Computed values

Crystal & Symmetry & Case & Theory & Remark & Result \\
\hline
the reaction AlH3(N(CH3)3)* → AlH3* + N(CH3)3* on Al-terminated RuAl(100) precovered with 1.9 PF3 per nm² & - & 1.07 nm² cell & r2SCAN+rVV10//rev-vdW-DF2 & the same calculation in rev-vdW-DF2 missed its lab check on clean surfaces' barriers; only an estimate, as no saddle converged; a reactant or product has no intact minimum & apparent activation energy relative to the gas-phase reactant -1.34 eV; coverage-induced shift of the transition-state energy from its clean-surface value, both relative to the gas phase 0.10 eV \\
Ga$_2$O$_3$ (amorphous) & - & Ga atom (bonded to 4 O at 1.83 to 1.88 Å) (the lower in coupling of 2 such), undefected host, quenched structure no. 5 & r2SCAN with semicore states & such values missed their lab check; a learned potential made the glass & ⁷¹Ga QCC (C_Q) 11.2 MHz \\
cassiterite (tin dioxide) & - & Ni at the Sn position (Ni$_\text{Sn}$), spin magnetic moments of 0 and 1 μB in charge states 0 and -1, respectively, metastable in charge state -1 & HSE06 + one-dimensional multiphonon theory & from an extrapolated curve; depends on where the coupling is taken; such values missed their lab check badly, and real capture can be far faster & electron capture cross-section σ$_n$ at 300 K via direct multiphonon emission, defect charge q = 0 before capture 2e-17 cm²; electron capture cross-section σ$_n$ at 150 K via direct multiphonon emission, defect charge q = 0 before capture 1.8e-17 cm²; electron capture cross-section σ$_n$ at 450 K via direct multiphonon emission, defect charge q = 0 before capture 2.6e-17 cm²; direct multiphonon electron capture coefficient at 300 K for the defect in charge state 0 5e-10 cm³/s; local Arrhenius activation energy of the electron-capture cross-section σ$_n$ at about 300 K, trap charge 0 before capture 0.01 eV \\
otherwise H-passivated InN(0001) slab with the 2×2 N-adatom structure & - & reaction CH3* + H* → CH4(g) (recombinative desorption) at an adatom and the nearest rest atom (N-CH3 and In-H), 1.30 nm² supercell & r2SCAN+rVV10 & - & q$_B$(reacting In, TS) 1.43 e; q$_B$(reacting N, TS) -1.23 e; q$_B$(reacting H, TS) -0.30 e; q$_B$(reacting C, TS) 0.03 e \\
HfZrO4 & Pc & C on O's site next to interstitial H, on the O site with 2 Hf + 1 Zr neighbours at a mean 2.11 Å, net spin 1 μB at charge +2 and 0 μB at charge +1, in a metastable form at charge +1 & DFT-HSE06 & it has rearranged away from the named sites; one charge is never the lowest (negative U); such energies were too low in their lab check & photon energy of vertical emission on electron capture at charge +2, if radiative 2.14 eV; vertical optical ionization energy, electron to the conduction band, initial charge state +1 4.35 eV \\
AlN (aluminum nitride) & - & complex formed by S at the N position and Zr at the Al position (S$_\text{N}$–Zr$_\text{Al}$), charge -1, spin 1/2, about C1 symmetry, nucleus: Al with 4 N at 1.82 to 1.91 Å, 3.12 Å from the atom with the most spin & DFT-HSE06 & the ground state is unsure; the isotropic part lacks core polarization & ²⁷Al isotropic hyperfine coupling constant 7.81 MHz; b(²⁷Al) = (A$_∥$ − A$_{iso}$)/2 1.03 MHz \\
hexagonal Ti$_5$Si$_3$ (pentatitanium trisilicide) & No. 193 & Be at the Si position (Be$_\text{Si}$), element-rich limits at μ$_i$ = μ$_i$(pure element) or where a vacancy formation energy reaches zero, other compounds neglected & optB86b-vdW on r2SCAN geometries & not checked against measurements & solution energy of Be under Ti-rich conditions, relative to bulk Be -0.10 eV; solution energy of Be under Si-rich conditions, relative to bulk Be 1.97 eV \\
Al-site Zn near the a-Al$_2$O$_3$/a-InGa$_3$Zn$_2$O$_8$ interface & - & layer: amorphous Al$_2$O$_3$, distance from interface 1: 5.2 Å, bonded atoms: 6 O & HISS & one site in one model; the same calculation in HSE06 missed its lab check & defect level (0/-1) above E$_V$ of a-InGa$_3$Zn$_2$O$_8$ 1.90 eV \\